Simulation summary

- rhombohedral gallium(III) phosphide (GaP) (R-3m), ε_biax = -2.4% in the (10-10) plane, all other strains zero: HSE06@PBE theoretical direct gap Eg,dir 1.792 eV [measured: unstrained GaP (zincblende, F-43m): smallest direct gap = 2.78 eV (300 K)]
- monoclinic In2Ga2Se3Te (Cm), biaxial ε∥ = +3%, (100) plane: HSE06@PBE (remark: doubtful: the step to a band edge, which was taken from another method's bands, may not hold here) theoretical electronic band gap 0.00 eV
- monoclinic ZrSi5N8 (Pm): revPBE (remark: doubtful: it includes the strain energy of another functional's geometry) E_f -0.81 eV atom⁻¹
- orthorhombic TiV2NbO8 (Pmmm): DFT (LDA) mean density of states in a window of roughly ±0.4 eV centred on EF 0.518 states/eV per atom, spin polarization around the Fermi energy 70.26 %, maximum site-projected spin moment 1.213 Bohr magnetons
- monoclinic Sn2W2S7Se (Pm): DFT-PBE mean density of states in a window of roughly ±0.4 eV centred on EF 0.343 states/eV per atom
- orthorhombic Ho5Ni2In4 (Pbam): DFT-PBE E_f -0.53 eV atom⁻¹
- Bi4P3Cl3 (C2/m), -2.25% biaxial strain in the (001) plane, other dimensions held: DFT (LDA) mean density of states in a window of roughly ±0.2 eV centred on EF 0.319 states/eV per atom
- triclinic HfV3Se8 (P1), fixed HfZr3Se8 cell: DFT-PBEsol avg. NN distance rNN 2.553 Å, ⟨dNN⟩ (V site, 7-fold coordination) 2.665 Å
- rhombohedral Sr3AgVO6 (R-3c): PBE+U magnetization M 0.00 Bohr magnetons per atom
- tetragonal palladium monoselenide (PdSe) (P42/mmc): DFT-r2SCAN bulk modulus B 90 GPa
- zinc-blende InSb (F-43m): DFT-PBEsol HV (empirical estimate) 3.037 GPa, longitudinal sound velocity vl (polycrystalline) 3.502 km/s, polycrystalline transverse sound velocity 1.884 km/s, Debye temperature from elastic constants 192.1 K [measured: microindentation hardness = 225 kgf/mm², longitudinal speed of sound = 3.8 km/s, transverse speed of sound = 1.91 km/s (293 K), Debye temperature = 202 K]
- BaSrZr2O6 (Amm2), -0.75% uniaxial strain along [010]: DFT (LDA) orientationally averaged effective hole mass (harmonic average) 1.270 mₑ
- tetragonal Pb2ZrSnO6 (P4/mmm), under 16 GPa pressure: DFT-PBEsol orientationally averaged effective hole mass (harmonic average) 0.445 mₑ
- tetragonal Mg2SSe (P-4m2), +1% uniaxial deformation along [110], cell otherwise fixed: DFT-PBEsol avg. NN distance rNN 2.495 Å, shortest S–neighbor distance in the first coordination shell 2.473 Å, maximum first-shell bond length around sulfur 2.473 Å
- trigonal Au2AgIn2 (P3m1), ε_biax = +4.5% in the (0001) plane, all other strains zero: PBE+D3(BJ) (remark: doubtful) mean density of states in a window of roughly ±0.2 eV centred on EF 0.352 states/eV per atom
- Co2NiIn (I4/mmm): DFT-PBEsol magnetization M 0.76 Bohr magnetons per atom
- TiHfCN (P4/mmm), +2% biaxial strain in the (001) plane, other dimensions held: PET-OMat-S (machine-learned potential) lowest optical phonon frequency at Γ (imaginary shown as negative) 207.7 cm-1
- WSeTe, sheet: PBE0@PBE theoretical direct gap Eg,dir 2.757 eV
- orthorhombic SnGeSe4 (Cmmm): rSCAN theoretical electronic band gap 0.00 eV
- ScBiAl2O6 (R3), +0.8% uniaxial strain along [1-100]: DFT-PBE mean ε_trans -0.226 %
- orthorhombic Ni2GeSi (Pmm2): DFT-r2SCAN mean density of states in a window of roughly ±0.2 eV centred on EF 0.287 states/eV per atom, average vF 6.167 10⁵ m/s
- tetragonal MnFeNi6 (P4/mmm): DFT-PBEsol average volume per atom 10.7 Å3/atom
- Cd2TeSe (P4mm): DFT-PBE mean density of states in a window of roughly ±0.4 eV centred on EF 0.191 states/eV per atom
- orthorhombic LiC (Immm): GLLB-SC orientationally averaged effective hole mass (harmonic average) 2.573 mₑ